{"formula": "hydroxylated monoclinic HfO2(-111), with 2.3 terminal OH and 2.3 bridging OH per nm²", "case": "band of the bend of OH bonded to two Hf (the 2nd highest in wavenumber of 3 such; one mode per cell) at the reacting site after the step O-H* + MoO2Cl2 → O-MoO2Cl* + HCl, 1.3 nm² cell", "xc": "DFT-PBEsol", "remark": "not checked against measurements; the product may have lower forms", "infrared intensity (per cell, field normal to the surface) [km/mol]": 1.7}
{"formula": "the gas-phase ion-pair formation e⁻ + SiOClBr → SiOCl⁺ + Br⁻ + e⁻", "xc": "r²SCAN-D4//ωB97X-D3(BJ)", "remark": "not checked against measurements", "thermochemical threshold energy at 0 K [eV]": 9.66}
{"formula": "bare Cu2O(111)", "case": "reaction Cu* + WF6(g) → [1 W in Cu's place, with 5 F adsorbed]* + CuF(g) at a top Cu atom (originally bonded to 1 O), 1.24 nm² cell", "xc": "r²SCAN+rVV10", "remark": "not checked against measurements; another spin state is close in energy; its electronic state is in doubt; the new atom lies far from the old one's site", "reaction energy of the conversion [eV]": 1.45}
{"formula": "H_i in a-In-Ga-Zn-O (In:Ga:Zn = 5:1:6)", "case": "realization no. 2 of the 162-atom cell", "xc": "DD-PBE0 + transition-state theory with r²SCAN prefactors", "remark": "a learned potential made the glass; the activation energy is too high, to judge by measurements", "log10 of the defect's diffusivity in cm²/s (charge +1, at 100 °C)": -14.2, "log10 of the defect's diffusivity in cm²/s (charge +1, at 200 °C)": -11.7, "log10 of the defect's diffusivity in cm²/s (charge +1, at 300 °C)": -10.1, "log10 of the defect's diffusivity in cm²/s (charge +1, at 400 °C)": -9.0}
{"formula": "amorphous SiO2 with a surface OH concentration of 4.1 × 10¹⁴ cm⁻²", "case": "etch step (*O)2SiCl2 + HCl(g) + H2O(g) → (*O)SiCl3 + *OH + H2O(g) (HCl breaking the Si-O back bond, with H2O as the proton's relay; once the site has reacted with 1 HCl), 1.45 nm² slab cell, reaction at the Si with starting bonds of 1.60 and 1.61 Å to O and 2.02 and 2.04 Å to Cl, of which the 1.61 Å one is cleaved", "xc": "HSE06-D3(BJ)//r²SCAN+rVV10", "remark": "one patch of a glass that a learned potential made; one site of one small amorphous model; the surface is metastable, as it has a lower form", "computed gap of the thin slab with its surface states (before the step) [eV]": 7.42, "highest occupied level of the slab (before the step, relative to vacuum) [eV]": -8.91, "lowest unoccupied level of the slab (before the step, relative to vacuum) [eV]": -1.50, "computed gap of the thin slab with its surface states (after the step, with any gaseous product gone) [eV]": 7.48, "highest occupied level of the slab (after the step, with any gaseous product gone, relative to vacuum) [eV]": -9.02, "lowest unoccupied level of the slab (after the step, with any gaseous product gone, relative to vacuum) [eV]": -1.54}
{"formula": "elementary step CH2F2* + * → CHF2* + H* on Rh(111)", "xc": "harmonic transition-state theory on RPBE//rev-vdW-DF2", "remark": "the reactant is unbound in this method, so this means little", "log10 of the forward rate constant in s⁻¹ (200 °C)": 3.8, "log10 of the forward rate constant in s⁻¹ (300 °C)": 5.2, "log10 of the forward rate constant in s⁻¹ (400 °C)": 6.2}
{"formula": "amorphous In-Ga-Zn oxide (In:Ga:Zn = 4:2:3)", "case": "O atom (bonded to 1 In and 2 Ga; 2.94 Å from the defect) at an O vacancy (charge 0; the missing O was bonded to 1 In, 1 Ga and 1 Zn; nearest metals In at 1.4 Å, Zn at 1.9 Å, Zn at 2.7 Å, Ga at 3.1 Å and In at 3.4 Å)", "xc": "LAK on r²SCAN geometries", "remark": "such values missed their lab check; a learned potential made the glass", "quadrupole coupling C_Q of ¹⁷O [MHz]": 4.33}
{"formula": "H_i in low-density a-InGaZnO4 (ρ = 4.75 g/cm³)", "case": "Fermi level at the conduction band edge, relative to ½H2", "xc": "DD-PBE0", "remark": "a learned potential made the glass; not checked against measurements", "standard deviation over samples of the formation energy at the most stable site (charge +1) [eV]": 0.17, "standard deviation over samples of the formation energy at the most stable site (charge -1, counting only the hydride at -1) [eV]": 0.15}
{"formula": "a parallel bilayer of MoSe2 in AbA AbA stacking", "case": "at +2% biaxial strain, sites lettered from the bottom, anions in capitals", "xc": "rev-vdW-DF2", "remark": "not checked against measurements; sensitive to the choice of valence shells", "energy relative to AbA BcB stacking [meV per unit cell]": 83.32, "interlayer spacing between the facing atomic planes [Å]": 3.778}
{"formula": "O_i at the asymmetric 22° GB (10 -9 -1 7)/(5 -11 6 7), hcp Ru", "case": "site 1 of 136, sorted from most to least stable with an ML potential, 0.84 solute atoms nm⁻²", "xc": "r²SCAN + Landauer transport", "remark": "this method missed its lab check on pure metals' clean boundaries", "specific resistance added to the clean boundary's [fΩ m²]": 0.040, "specific resistance [fΩ m²]": 0.703, "mean electron reflection probability (incident from the (10 -9 -1 7) grain) [%]": 52.2, "mean electron reflection probability (incident from the (5 -11 6 7) grain) [%]": 53.3, "Landauer conductance per area [×10¹⁵ S/m²]": 0.7508}
{"formula": "the reactant complex of the gas-phase reaction MoCl5 + Si(OH)2(OSiH3)2 → Mo(OSi(OH)(OSiH3)2)Cl4 + HCl", "case": "doublet; second reactant: a molecular model of a geminal silanol; surface modeled: silica", "xc": "r²SCAN-D4//ωB97X-D3(BJ)", "remark": "not checked against measurements", "enthalpy at 298 K relative to the separated reactants [kJ/mol]": -69.6}
{"formula": "Ti(OMe)4 adsorbed on bare Cu(111)", "case": "molecular adsorption, coverage 1.14 nm⁻²", "xc": "r²SCAN+rVV10", "shortest bond from adsorbate Ti to surface Cu [Å]": 3.17, "shortest bond from adsorbate O to surface Cu [Å]": 2.11, "largest change in Ti-O bond length on adsorption [Å]": 0.060, "largest change in C-O bond length on adsorption [Å]": 0.019}
{"formula": "antipolar orthorhombic (Pbca) ZrO2", "case": "clamped to the polar phase's (001) plane at +1% biaxial strain, in its own lowest orientation", "xc": "r²SCAN+rVV10", "mean Bader charge of Zr [e]": 2.69, "mean Bader charge of O [e]": -1.34}
{"formula": "layer of O adatoms on Si-terminated ZrSi2(021) (lattice parameters c < a < b)", "case": "surface cell area 0.92 nm²", "xc": "harmonic free energies on RPBE//rev-vdW-DF2", "remark": "not checked against measurements; rough, and ignores reactions; a lower bound, as no denser layer was counted", "equilibrium coverage (200 °C, under 10 Pa of O2) [per nm²]": 17.5, "equilibrium coverage (300 °C, under 10 Pa of O2) [per nm²]": 17.5, "equilibrium coverage (400 °C, under 10 Pa of O2) [per nm²]": 17.5}
{"formula": "loss of Cl from Al(N(CH3)2)3Cl* to form Al(N(CH3)2)3* + Cl* on the CoAl(110) facet with a mixed aluminum–cobalt top layer", "xc": "optB88-vdW//rev-vdW-DF2", "remark": "this method puts whole depositions too far uphill", "reaction energy (each species adsorbed separately) [eV]": -0.56}
{"formula": "gas-phase dissociation SiI(OMe) → Si(OMe) + I", "xc": "ωB97M-V//ωB97X-D3(BJ)", "remark": "not checked against measurements", "bond dissociation energy at 0 K [eV]": 3.15}
{"formula": "gas-phase dissociative electron attachment e⁻ + Hf(SiMe3)Cl3 → HfCl3 + SiMe3⁻", "xc": "PBE0-D3(BJ)//ωB97X-D3(BJ)", "remark": "not checked against measurements", "thermochemical threshold energy at 0 K [eV]": 1.94}
{"formula": "gas-phase dissociation Ge(OH)(OiPr) → Ge(OiPr) + OH", "xc": "B2GP-PLYP-D3(BJ)//ωB97X-D3(BJ)", "remark": "not checked against measurements", "bond dissociation energy at 0 K [eV]": 4.50}
{"formula": "single Au atom adsorbed on the H-passivated Si(100)-2×1 surface with one H per dimer atom", "xc": "rev-vdW-DF2", "remark": "the same calculation in r2SCAN+rVV10 missed its lab check on barriers; it has partly or wholly broken a bond of the surface", "hopping diffusion barrier in the second easiest direction [eV]": 1.133}
{"formula": "HfO2 in the tetragonal P42/nmc structure with Ba replacing 3.12% of the cations, charge-balanced by vacancies on 1.56% of the O sites", "case": "polar-phase (111) in-plane lattice, ε∥ = -3%, this phase in its lowest-energy epitaxial orientation, single quasirandom Hf31BaO63 supercell", "xc": "DFT-PBEsol", "remark": "the same calculation in r2SCAN+rVV10 missed its lab check; the tetragonal cell is distorted, and is tetragonal only on average", "energy relative to the polar Pca21 film [meV per formula unit]": 7.3}
{"formula": "the reaction Mo(CH2CHCH2)Cp(CO)2* → Mo(CH2CHCH2)(CO)2* + (Cp)* on Mo(110)", "xc": "rev-vdW-DF2", "remark": "it probably has a faster way to split; DFT didn't follow the whole path", "Mo-C distance in the transition state (breaking bond) [Å]": 2.32, "magnitude of the transition state's imaginary frequency (rigid slab) [cm-1]": 105, "net Bader charge on the adsorbate in the transition state [e]": -2.93, "zero-point correction to the forward barrier [eV]": -0.09}
{"formula": "In-Ga-Zn oxide (amorphous, 2:3:1 metal atomic ratio)", "case": "O atom (bonded to 2 In, 1 Ga and 1 Zn at 1.86 to 2.30 Å), melt-quench model no. 1, without defects", "xc": "LAK on r²SCAN geometries", "remark": "such values missed their lab check; a learned potential made the glass", "quadrupole coupling C_Q of ¹⁷O [MHz]": -1.20}
{"formula": "sapphire (Al2O3)", "case": "Rh-for-Al substitution, net spin moment: 0 μB for charge 0, 1 μB for charge -1", "xc": "DFT (r2SCAN)", "remark": "such barriers missed their lab check, and real ones can be far lower", "Marcus capture barrier (electron capture at charge 0) [eV]": 0.17, "classical capture barrier from the configuration-coordinate curves (hole capture at charge -1) [eV]": 2.21, "Marcus capture barrier (hole capture at charge -1) [eV]": 1.69}
{"formula": "gaseous BOCl2", "case": "name: dichlorooxoboron", "xc": "ωB97X-D3(BJ)", "Hirshfeld charge on the B atom [e]": 0.20, "Hirshfeld charge on the O atom [e]": -0.12, "Hirshfeld charge on each Cl atom [e]": -0.04, "Hirshfeld spin population on the B atom": 0.02, "Hirshfeld spin population on the O atom": 0.85, "Hirshfeld spin population on each Cl atom": 0.06}